compound	space group	system	theory	remark	result
MgNi2Ga(110) surface	P4/mmm, No. 123	6.2 Å thick film	DFT-HSE06	doubtful	electronic density of states near the Fermi level (within about 0.2 eV) 0.557 states/eV per atom
Ta3Ir	Pm-3n, No. 223	-	BEEF-vdW	-	electronic density of states near the Fermi level (within about 0.4 eV) 0.587 states/eV per atom
Fe2Pd6Au	Fmmm, No. 69	-	DFT-r2SCAN	-	formation energy -0.14 eV/atom
Zr4IrPt	P4/mcc	-	HSEsol	doubtful: the average over energy may be far from the value at the Fermi level itself, and can even change the other way	electronic density of states near the Fermi level (within about 0.4 eV) 0.883 states/eV per atom
thortveitite-type Sc2Ge2O7	C2/m	V substituting for Ge, 1 in 6	optB88-vdW	-	net spin magnetic moment per cell 1 μB; largest atomic spin magnetic moment 0.857 μB
Ta8Ru	I4/mmm	(100) surface, 9.7 Å film	MS-B86bl	-	electronic density of states near the Fermi level (within about 0.2 eV) 0.960 states/eV per atom
Zn6SeTe5	Cm, No. 8	Au dopant on a Zn site (site 3 of 6), 1 of 18 replaced	DFT-PBEsol	-	ΔE_sub 1.46 eV
Ru3CuAl4	Pmmm, No. 47	Pb dopant on an Al site (next to 6 Al and 8 Ru), 1 of 16 replaced	DFT-r2SCAN	-	ΔE_sub 3.38 eV